Calculations on the point defect Mg_Zn in NiZnAs (space group No. 216) (site fraction 1/8) with DFT-LDA (remark: doubtful: it includes the strain energy of another functional's geometry) yield a substitution energy of -0.56 eV. Calculations on Al2TeS (space group P4/mmm) with DFT-LDA yield a volume of 20.5 Å³/atom. Calculations on the (010) facet of La₃Rh₂In₃ (space group No. 12) (7.2-Å-thick slab) with HSE (remark: doubtful: it includes the strain energy of another functional's geometry) yield a surface energy of 1.14 J/m2. With MACE-MPA-0 (machine-learned potential), we obtain for the point defect Nb_Zr (site 3 of 4) in HfZr₄CN₄ (space group No. 107) (site fraction 1/20) a substitution energy of 1.37 eV. With GAM, we obtain for the (001) surface of TiVSi4 (space group C2/m) (14.2 Å film) a work function of 4.22 eV. Calculations on the point defect Va_Mo× (site 6 of 7) in WMo₇N₄ (space group No. 25) (24-site supercell) with r²SCAN yield a mean outward shift of the defect site's first shell of neighbours of 0.015 Å and a largest shift of a host atom of 0.270 Å. With HSE, we obtain for F substituting for O (site 2 of 2) in Na2TiTeO6 (space group R3) (1 in 18) a calculated widest gap near the Fermi level of 2.319 eV, a calculated gap between filled and empty levels of 1.218 eV, a net spin moment of the cell of 1 μB and a largest spin moment on one atom of 0.172 μB. With r²SCAN, we obtain for Ca₅LaN₄ (space group No. 12) a shortest distance between two atoms of 2.372 Å.